Computed values

compound  symmetry  system  method  remark  result
In2Se3 (diindium triselenide)  Cc, no. 9  F_{Se}, on the 4a site, fractional coordinates 0.12, 0.42, 0.35  HSE06 hybrid DFT  further charges may be stable  transition level ε(+1/−1) measured from the VBM 1.44 eV; transition level ε(+1/−1) measured down from the CBM 0.05 eV
L21 Ni2VGa  -  v_{Ni}^{0}, Ni-rich  r2SCAN meta-GGA  -  defect formation energy without geometry optimisation 1.05 eV; total magnetic moment change ΔM 0.0 μB
corundum-type indium sulphide  -  Tm_{In}, at the allowed chemical potentials that minimize its formation energy  r²SCAN with HSE06 band edges  -  charge-state +3 formation energy (EF at the VB maximum) -0.11 eV; charge-state 0 formation energy (EF at the VB maximum) 0.31 eV
Rb2SnAs2(130) surface  Ibam, no. 72  terminated by Rb over half a plane of As and As, from the bulk band edges  HSE06 hybrid DFT  -  electron affinity 1.2 eV
Bi2Al4O9  Pbam  Al vacancy, site 4e at 0 0 0.26, in the growth that favours it most  r²SCAN with HSE06 band edges  further charges may be stable  charge-state +3 formation energy (EF at the VB maximum) 5.70 eV; charge-state +1 formation energy (EF at the VB maximum) 5.07 eV; charge-state 0 formation energy (EF at the VB maximum) 6.11 eV; charge-state -1 formation energy (EF at the VB maximum) 7.32 eV; charge-state -2 formation energy (EF at the VB maximum) 7.77 eV; charge-state -3 formation energy (EF at the VB maximum) 9.97 eV
Mg4(CN2)N2(102) surface  Pnma, no. 62  terminated by N (out of MgCN5) over C (out of MgC), Mg (out of MgC), Mg, MgN, MgCN4 (out of MgCN5) and 2 N  r2SCAN meta-GGA  -  workfunction 3.8 eV
Zr5Al3(110) surface  I4/mcm, no. 140  terminated by 2 Zr over Al and, on the other side, terminated by Zr2Al2 over 2 Zr  r2SCAN meta-GGA  -  average surface energy of the two slab faces 1.81 J m-2; directionally averaged mean tensile surface stress f 1.6 N/m
K2PdS2(010) surface  Immm, no. 71  terminated by S over K2Pd, from the bulk band edges  r2SCAN meta-GGA  -  ionization potential (IP) 5.4 eV